HfAg2Ba2Se5 (space group #12); r2SCAN+rVV10; B/G: 2.30; longitudinal speed of sound: 3.70 km/s; transverse sound velocity: 1.94 km/s; Debye velocity: 2.17 km/s; Debye characteristic temperature: 217 K; minimum lattice thermal conductivity: 0.48 W m⁻¹ K⁻¹
AgNaSe (space group #129); DFT-r2SCAN; shortest Ag–Se bond length: 2.80 Å; shortest Na–Se bond length: 2.96 Å
BeI2O6 (space group #15); r2SCAN+rVV10; shortest Be–O bond length: 1.62 Å; shortest I–O bond length: 1.81 Å
Ba2GeO2Te2 (space group #11); r2SCAN+rVV10; O 2p orbital occupancy per atom: 5.1; normalized first moment of the occupied O 2p projected density of states about the VBM: -3.20 eV; Te 5s orbital occupancy per atom: 1.8; normalized first moment of the occupied Te 5s projected density of states about the VBM: -10.26 eV; Te 5p orbital occupancy per atom: 4.8; normalized first moment of the occupied Te 5p projected density of states about the VBM: -1.62 eV
C11H21N3 (space group #9); r2SCAN+rVV10; shortest H–N bond length: 1.01 Å; shortest C–H bond length: 1.09 Å; shortest C–N bond length: 1.30 Å; nearest-neighbour C–C distance: 1.35 Å
Zr4AuAs (space group P4/mcc); DFT-r2SCAN; mean atoms-in-molecules (AIM) charge on Zr: 0.84 e; mean atoms-in-molecules (AIM) charge on Au: -1.78 e; mean atoms-in-molecules (AIM) charge on As: -1.56 e
Pb2BaS3 (space group #71); DFT-HSE06; theoretical energy band gap: 2.17 eV
C6H7Br2N (space group P21/c); r2SCAN+rVV10; mean atoms-in-molecules (AIM) charge on C: 0.16 e; mean atoms-in-molecules (AIM) charge on H: 0.19 e; mean atoms-in-molecules (AIM) charge on N: -1.37 e; mean atoms-in-molecules (AIM) charge on Br: -0.44 e
MnNa4N3 (space group #15); r2SCAN + SOC; hole-band spin splitting: 0.00 meV; coefficient α of the SOC-induced valence-band spin splitting: 0.00 eV Å; magnitude of the conduction-band spin splitting: 0.00 meV; linear spin-splitting coefficient of the conduction band: 0.00 eV Å
Zn4Pt13La6 (space group #229); DFT-r2SCAN; shortest Pt–Zn bond length: 2.64 Å; shortest La–Pt bond length: 2.95 Å
CoLa2 (space group #62); DFT-r2SCAN; La 5d orbital occupancy per atom: 2.4; DOS-weighted average of E − E_F over occupied La 5d states: -1.59 eV; La 4f orbital occupancy per atom: 0.2; DOS-weighted average of E − E_F over occupied La 4f states: -1.42 eV; Co 3d orbital occupancy per atom: 7.9; DOS-weighted average of E − E_F over occupied Co 3d states: -1.63 eV
Ta4Ti2Ba7O21 (space group #166); DFT-r2SCAN; average Bader volume per Ba atom: 21.4 Å3; average Bader volume per Ti atom: 7.3 Å3; average Bader volume per Ta atom: 9.3 Å3; average Bader volume per O atom: 13.1 Å3
LiAgIn2Te4 (space group I-42m); r2SCAN+rVV10 shifted to the HSE06 gap; theoretical onset energy in excess of the band gap E_g: 0.08 eV; direct absorption edge (α = 10 μm⁻¹): 2.27 eV; α at 589 nm (direct transitions only): 6.8 per μm; photovoltaic efficiency limit of a 0.5 μm film from direct optical transitions: 30.1 %
GaRh2Sc6 (space group #71); DFT-r2SCAN; average Bader volume per Sc atom: 14.7 Å3; average Bader volume per Rh atom: 30.1 Å3; average Bader volume per Ga atom: 35.2 Å3
C32H26N2O4 (space group #2); r2SCAN+rVV10; average Bader volume per C atom: 8.9 Å3; average Bader volume per H atom: 6.4 Å3; average Bader volume per O atom: 17.8 Å3; average Bader volume per N atom: 10.8 Å3
Y4IrGa3 (space group Pmm2); DFT-r2SCAN; bandwidth of hyperbolic dispersion: 0.00 eV; average interband ε₂ between 800 and 2500 nm: 34